| compound | space group | system | experiment | method | remark | result |
|---|---|---|---|---|---|---|
| tetragonal KLaZrSnO6 | I4/mmm | - | - | PBE | - | formation energy from the elements -2.65 eV per atom |
| cubic Ag-Pd-Al compound AgPdAl2(110) surface | Fm-3m | 8.9 Å thick film | - | r2SCAN | - | WF 4.56 eV |
| Al2PAs | R3m | (11-20) surface, 7.9 Å film | - | PBE+D3 | - | ionization potential 5.54 eV |
| Na4SnS4 | P-421c | (001) surface, 13.9 Å film | - | LDA | doubtful: it includes the strain energy of another functional's geometry | γ_surf 0.46 J/m² |
| Zr2SiGeO8 | I-4 | - | - | PBEsol | - | largest normal-mode wavenumber at the simulation cell's Brillouin-zone center 841.0 cm-1; energy of mixing ΔE_mix (reference states: ZrGeO4 and ZrSiO4, both in space group I41/a) 4.706 meV per atom |
| LiCoF4 | P21/c | (010) surface, 7.2 Å film | - | PBE | not the ground state | γ_surf 0.32 J/m² |
| Sc2InN3 | Immm | (001) surface, 4.8 Å film | - | PBEsol | - | γ_surf 3.10 J/m² |
| β-anhydrous magnesium chloride | P-3m1 | - | MgCl2 (R-3m): band gap 9.2 eV | HSE06@PBE | - | calculated minimum direct energy gap 6.851 eV |